Computed values

r²SCAN run on Cu2SnBi (P-3m1), P-3m1 order with 50% unlike pairs finished: density of states within about 0.4 eV of the Fermi energy = 0.370 states/eV per atom
LDA run on As₂Si₂TaV (P4mm, No. 99), (110)-plane biaxial strain: +3.6% finished: volume per atom = 15.5 Å³/atom
rev-vdW-DF2 run on CaInI3 (Cmcm) (remark: doubtful: it includes the strain energy of another functional's geometry) finished: relative total energy (R3m phase taken as zero) = -89.79 meV/atom
GGA-PBEsol run on K2SrSb2O7 (I4/mmm) finished: lowest zone-center optical phonon frequency (negative if imaginary) = 93.85 1/cm